Simulation summary

crystal, space group, method, result
orthorhombic La₄PtTe₃, "Cmmm, No. 65", r2SCAN+rVV10, bulk modulus B_0 58 GPa
Tl2NpW3O12, R-3m, r2SCAN+U, minimum W–O interatomic distance 1.90 angstrom; minimum Np–O interatomic distance 2.24 angstrom; minimum Tl–O interatomic distance 2.77 angstrom
orthorhombic Pd₈Sn₂B, "Immm, No. 71", r²SCAN, n(B 2p) per atom summed over filled states 2.2; occupied B 2p band center relative to the Fermi level -4.37 eV
hexagonal Rb₆TcP₄, "P6₃mc, No. 186", r2SCAN+rVV10, formation energy per atom -0.46 eV per atom